{"formula": "BaCaZnSb2", "sg": "Cmc21", "case": "Bi substituting for Sb (8-fold site), 1 in 12", "xc": "DD-RSH-CAM", "calculated widest DOS gap near the Fermi level EF [eV]": 0.648, "calculated HOMO-LUMO energy gap ΔEHL [eV]": 0.648}
{"formula": "Ruddlesden–Popper Ta2SrK2O7", "case": "V_O^0 (site 3 of 3), supercell size: 24 atoms", "xc": "LAK", "total spin magnetic moment of the cell [μB]": 0.038, "maximum spin magnetic moment on a single atom [μB]": 0.020}